Calculated properties

PBEsol, for the best-conducting or the mean polarisation predicts that La4Al3O10 in I4/mmm (wavelength: 555, thickness: 200) (remark: above a zero of ε1 at 0.68 eV that is too damped to count) has an energy of the lowest plasmon for the best-conducting or the mean polarisation of 11.54 eV.
r2SCAN+rVV10, for the best-conducting or the mean polarisation gives Hf3ZnN in Cmcm (remark: above a zero of ε1 at 1.53 eV that is too damped to count) an energy of the lowest plasmon for the best-conducting or the mean polarisation of 16.91 eV.
r2SCAN, for the best-conducting or the mean polarisation gives La₂Cu₂Sn in Cmmm (remark: above a zero of ε1 at 1.91 eV that is too damped to count) an energy of the lowest plasmon for the best-conducting or the mean polarisation of 12.14 eV.
r2SCAN, for the best-conducting or the mean polarisation gives SrRh6Si4 in P-6m2 (remark: above a zero of ε1 at 0.52 eV that is too damped to count) an energy of the lowest plasmon for the best-conducting or the mean polarisation of 18.41 eV.
PBEsol, for the best-conducting or the mean polarisation gives Pd₂InAl in P4/mmm (wavelength: 555, thickness: 200) (remark: above a zero of ε1 at 2.25 eV that is too damped to count) an energy of the lowest plasmon for the best-conducting or the mean polarisation of 13.89 eV.
r2SCAN, for the best-conducting or the mean polarisation gives ZrFe₃Si₂ in Pmmn (wavelength: 633, thickness: 10) (remark: above a zero of ε1 at 0.90 eV that is too damped to count) an energy of the lowest plasmon for the best-conducting or the mean polarisation of 19.30 eV.
PBEsol, for the best-conducting or the mean polarisation gives Sc₄Zn in C2/m (wavelength: 633, thickness: 10) (remark: above a zero of ε1 at 1.29 eV that is too damped to count) an energy of the lowest plasmon for the best-conducting or the mean polarisation of 12.72 eV.
r2SCAN+rVV10, for the best-conducting or the mean polarisation gives Ti₄TaC₄ in I4/m (remark: above a zero of ε1 at 0.88 eV that is too damped to count) an energy of the lowest plasmon for the best-conducting or the mean polarisation of 21.94 eV.
r2SCAN, for the best-conducting or the mean polarisation predicts that La₂CoSn₄ in Amm2 (remark: above a zero of ε1 at 0.53 eV that is too damped to count) has an energy of the lowest plasmon for the best-conducting or the mean polarisation of 13.13 eV.
r2SCAN, for the best-conducting or the mean polarisation predicts that Y3IrO in Cmcm (remark: above a zero of ε1 at 2.11 eV that is too damped to count) has an energy of the lowest plasmon for the best-conducting or the mean polarisation of 5.85 eV.
r2SCAN, for the best-conducting or the mean polarisation gives CdSbP in P3m1 an energy of the lowest plasmon for the best-conducting or the mean polarisation of 13.85 eV.
PBEsol, for the best-conducting or the mean polarisation gives Ag₂BiCuSe₄ in I4̄ (wavelength: 633, thickness: 10) (remark: above a zero of ε1 at 0.95 eV that is too damped to count) an energy of the lowest plasmon for the best-conducting or the mean polarisation of 14.44 eV.
r2SCAN, for the best-conducting or the mean polarisation predicts that Ti₄SiN₂ in Cmcm (remark: above a zero of ε1 at 2.26 eV that is too damped to count) has an energy of the lowest plasmon for the best-conducting or the mean polarisation of 15.93 eV.
r2SCAN, for the best-conducting or the mean polarisation predicts that PtSi₂ in Pnnm (remark: above a zero of ε1 at 1.59 eV that is too damped to count) has an energy of the lowest plasmon for the best-conducting or the mean polarisation of 19.26 eV.
r2SCAN, for the best-conducting or the mean polarisation gives La5Ge5Si2 in Cmcm (remark: above a zero of ε1 at 0.92 eV that is too damped to count) an energy of the lowest plasmon for the best-conducting or the mean polarisation of 13.49 eV.
r2SCAN, for the best-conducting or the mean polarisation predicts that Y₂AsS in R3̄m (wavelength: 633, thickness: 10) has an energy of the lowest plasmon for the best-conducting or the mean polarisation of 1.75 eV.